First-principles data

corundum (alumina), La_Al–V_O center, total spin moment of 1 μB in the +1 charge state and 0 μB in the 0 charge state; hybrid DFT (HSE06); (+1/0) thermodynamic transition level above the valence band edge 4.69 eV; (+1/0) thermodynamic transition level below the conduction band edge 3.42 eV